{"formula": "monoclinic (P21/c) Hf0.5Zr0.5O2 with Ti on 37.5% of the cation sites", "case": "stress-free, one quasi-random Ti12Hf10Zr10O64 cell", "xc": "r2SCAN+rVV10", "effective coordination number of Ti": 5.9, "mean bond length of Ti [Å]": 1.999, "effective coordination number of Hf": 6.7, "mean bond length of Hf [Å]": 2.112, "effective coordination number of Zr": 6.7, "mean bond length of Zr [Å]": 2.123}
{"formula": "rutile TiO2 with 1 Ti replaced by Mg and 1 oxygen vacancy in a supercell of 8 formula units", "case": "lowest arrangement found, (110) film at 0% biaxial strain, space group Cm", "xc": "r2SCAN+rVV10", "remark": "not checked against measurements; for one orientation of the dopants", "effective coordination number of Ti": 5.4, "largest displacement of Ti from its ideal site [Å]": 0.40, "largest displacement of O from its ideal site [Å]": 0.19}
{"formula": "titanium-doped tetragonal-phase HfO2 (P42/nmc), doping level 12.5% of cation sites", "case": "stress-free, one quasi-random Hf28Ti4O64 cell", "xc": "r2SCAN+rVV10", "remark": "the tetragonal cell is distorted, and is tetragonal only on average; the atoms moved further after the cell was relaxed, which leaves some stress", "effective coordination number of Ti": 4.8, "mean bond length of Ti [Å]": 1.911, "effective coordination number of Hf": 6.4, "mean bond length of Hf [Å]": 2.122, "effective coordination number of O": 3.1, "mean bond length of O [Å]": 2.090}
{"formula": "polar Pca2₁ phase of ZrO2 with 6.25 cat.% Ti", "case": "clamped to the polar phase's (001) plane at 0% biaxial strain, in its own lowest orientation, one quasi-random Zr30Ti2O64 cell", "xc": "r2SCAN+rVV10", "effective coordination number of Ti": 5.7, "mean bond length of Ti [Å]": 2.004, "effective coordination number of Zr": 6.7, "mean bond length of Zr [Å]": 2.143, "effective coordination number of O": 3.3, "mean bond length of O [Å]": 2.131}
{"formula": "polar Pca2₁ phase of HfO2 with 6.25 cat.% Ti", "case": "(111) film at +1% biaxial strain, one quasi-random Hf30Ti2O64 cell", "xc": "r2SCAN+rVV10", "effective coordination number of Ti": 5.7, "mean bond length of Ti [Å]": 2.006, "effective coordination number of Hf": 6.7, "mean bond length of Hf [Å]": 2.133, "effective coordination number of O": 3.4, "mean bond length of O [Å]": 2.123}
{"formula": "tetragonal (P42/nmc) Hf0.5Zr0.5O2 with Ti on 6.25% of the cation sites", "case": "clamped to the polar phase's (001) plane at -1% biaxial strain, in its own lowest orientation, one quasi-random Hf15Zr15Ti2O64 cell", "xc": "r2SCAN+rVV10", "effective coordination number of Ti": 4.6, "mean bond length of Ti [Å]": 1.907, "effective coordination number of Hf": 6.4, "mean bond length of Hf [Å]": 2.118, "effective coordination number of Zr": 6.7, "mean bond length of Zr [Å]": 2.142}
{"formula": "rutile TiO2 with 2 Al for Ti and 1 O vacancy in 8 formula units", "case": "lowest arrangement found, (110) film clamped to the lattice of RuO2, space group Cm", "xc": "r2SCAN+rVV10", "remark": "not checked against measurements", "effective coordination number of Ti": 5.1, "largest displacement of Ti from its ideal site [Å]": 0.43, "largest displacement of O from its ideal site [Å]": 0.28}
{"formula": "Ruddlesden-Popper Sr5Ti4O13", "case": "(001) film at +1% biaxial strain, space group Cmc21", "xc": "r2SCAN+rVV10", "remark": "not checked against measurements; its symmetry isn't settled", "effective coordination number of Ti": 5.9, "largest displacement of Ti from its ideal site [Å]": 0.09, "largest displacement of O from its ideal site [Å]": 0.06}
{"formula": "8-formula-unit perovskite CaTiO3 cell containing 1 Mg and 2 Ta in place of Ti atoms", "case": "lowest arrangement found, stress-free, space group P1", "xc": "r2SCAN+rVV10", "remark": "not checked against measurements", "effective coordination number of Ti": 5.8, "largest displacement of Ti from its ideal site [Å]": 0.12, "mean bond length of Mg [Å]": 2.047, "shortest bond of Mg [Å]": 2.027, "effective coordination number of Mg": 6, "largest displacement of Mg from its ideal site [Å]": 0.01}
{"formula": "monoclinic (P21/c) Hf0.5Zr0.5O2 with Gd on 12.5% of the cation sites, Ti on 6.25% of the cation sites and compensating vacancies on 3.12% of the O sites", "case": "stress-free, one quasi-random Hf13Zr13Gd4Ti2O62 cell", "xc": "r2SCAN+rVV10", "effective coordination number of Ti": 5.3, "mean bond length of Ti [Å]": 1.955, "effective coordination number of O": 3.3, "mean bond length of O [Å]": 2.126}
{"formula": "non-polar orthorhombic (Pbcn) HfO2 with Ti on 6.25% of the cation sites", "case": "stress-free, one quasi-random Hf30Ti2O64 cell", "xc": "r2SCAN+rVV10", "effective coordination number of Ti": 5.6, "mean bond length of Ti [Å]": 1.969, "effective coordination number of Hf": 5.8, "mean bond length of Hf [Å]": 2.079, "effective coordination number of O": 2.9, "mean bond length of O [Å]": 2.071}
{"formula": "monoclinic (P21/c) Hf0.5Zr0.5O2 with Ti on 18.8% of the cation sites", "case": "stress-free, one quasi-random Hf13Zr13Ti6O64 cell", "xc": "r2SCAN+rVV10", "effective coordination number of Ti": 5.7, "mean bond length of Ti [Å]": 1.998, "effective coordination number of Hf": 6.7, "mean bond length of Hf [Å]": 2.121, "effective coordination number of Zr": 6.7, "mean bond length of Zr [Å]": 2.132}
{"formula": "anatase TiO2 with 4 Zr for Ti in 8 formula units", "case": "one quasi-random cell, stress-free, space group P21", "xc": "r2SCAN+rVV10", "remark": "not checked against measurements", "effective coordination number of Ti": 5.8, "largest displacement of Ti from its ideal site [Å]": 0.12, "largest displacement of O from its ideal site [Å]": 0.22}
{"formula": "polar Pca2₁ phase of Hf0.5Zr0.5O2 with 12.5 cat.% Ti", "case": "(001) film at 0% biaxial strain, one quasi-random Hf14Zr14Ti4O64 cell", "xc": "r2SCAN+rVV10", "effective coordination number of Ti": 6.0, "mean bond length of Ti [Å]": 2.010, "effective coordination number of Hf": 6.7, "mean bond length of Hf [Å]": 2.126, "effective coordination number of Zr": 6.7, "mean bond length of Zr [Å]": 2.140}
{"formula": "rutile TiO2 with 2 Al for Ti and 1 O vacancy in 16 formula units", "case": "lowest arrangement found, (110) film strained 50% of the way to the lattice of RuO2, space group Cm", "xc": "r2SCAN+rVV10", "remark": "not checked against measurements; the rutile cell can't hold a distortion that may lower it; for one orientation of the dopants", "effective coordination number of Ti": 5.5, "largest displacement of Ti from its ideal site [Å]": 0.42, "largest displacement of O from its ideal site [Å]": 0.19}
{"formula": "titanium-doped tetragonal-phase HfO2 (P42/nmc), doping level 18.8% of cation sites", "case": "stress-free, one quasi-random Hf26Ti6O64 cell", "xc": "r2SCAN+rVV10", "remark": "the tetragonal cell is distorted, and is tetragonal only on average", "effective coordination number of Ti": 5.0, "mean bond length of Ti [Å]": 1.931, "effective coordination number of Hf": 6.3, "mean bond length of Hf [Å]": 2.117, "effective coordination number of O": 3.0, "mean bond length of O [Å]": 2.075}
{"formula": "defective BaTiO3 in the perovskite structure with 1 O vacancy and 1 Ti-site Ba per 8 f.u.", "case": "lowest arrangement found, stress-free, space group Cm", "xc": "r2SCAN+rVV10", "remark": "not checked against measurements", "effective coordination number of Ti": 4.4, "largest displacement of Ti from its ideal site [Å]": 0.60, "largest displacement of O from its ideal site [Å]": 1.37}
{"formula": "perovskite-phase SrTiO3 with 1 indium substituted for titanium and 1 hydrogen interstitial for every 8 formula units", "case": "lowest arrangement found, stress-free, space group P1", "xc": "r2SCAN+rVV10", "remark": "not checked against measurements", "effective coordination number of Ti": 5.5, "largest displacement of Ti from its ideal site [Å]": 0.18, "mean bond length of In [Å]": 2.126, "shortest bond of In [Å]": 2.109, "effective coordination number of In": 6, "largest displacement of In from its ideal site [Å]": 0.05}
{"formula": "TiO2 (anatase, 8 f.u. cell, 4 Si in place of Ti)", "case": "one quasi-random cell, stress-free, space group P2221", "xc": "r2SCAN+rVV10", "remark": "not checked against measurements", "effective coordination number of Ti": 5.9, "largest displacement of Ti from its ideal site [Å]": 0.12, "largest displacement of O from its ideal site [Å]": 0.21}
{"formula": "perovskite phase of CaTiO3", "case": "(001) film at +1% biaxial strain, space group P1", "xc": "r2SCAN+rVV10", "remark": "not checked against measurements", "effective coordination number of Ti": 5.9, "largest displacement of Ti from its ideal site [Å]": 0.08, "largest displacement of O from its ideal site [Å]": 0.45}
{"formula": "TiO2 (anatase, 8 f.u. cell, 3 Sn in place of Ti)", "case": "one quasi-random cell, stress-free, space group P2", "xc": "r2SCAN+rVV10", "remark": "not checked against measurements", "effective coordination number of Ti": 5.9, "largest displacement of Ti from its ideal site [Å]": 0.07, "largest displacement of O from its ideal site [Å]": 0.11}
{"formula": "tetragonal (P42/nmc) Hf0.5Zr0.5O2 with Ti on 12.5% of the cation sites", "case": "stress-free, one quasi-random Hf14Zr14Ti4O64 cell", "xc": "r2SCAN+rVV10", "remark": "the tetragonal cell is distorted, and is tetragonal only on average", "effective coordination number of Ti": 4.8, "mean bond length of Ti [Å]": 1.914, "effective coordination number of Hf": 6.3, "mean bond length of Hf [Å]": 2.118, "effective coordination number of Zr": 6.5, "mean bond length of Zr [Å]": 2.141}
{"formula": "perovskite phase of SrTiO3", "case": "(111) film at +2% biaxial strain, space group Cc", "xc": "r2SCAN+rVV10", "remark": "not checked against measurements; functionals give different space groups", "effective coordination number of Ti": 5.6, "largest displacement of Ti from its ideal site [Å]": 0.14, "largest displacement of O from its ideal site [Å]": 0.14}
{"formula": "titanium-doped tetragonal-phase ZrO2 (P42/nmc), doping level 3.12% of cation sites", "case": "stress-free, one quasi-random Zr31TiO64 cell", "xc": "r2SCAN+rVV10", "effective coordination number of Ti": 4.1, "mean bond length of Ti [Å]": 1.881, "effective coordination number of Zr": 6.7, "mean bond length of Zr [Å]": 2.153, "effective coordination number of O": 3.2, "mean bond length of O [Å]": 2.142}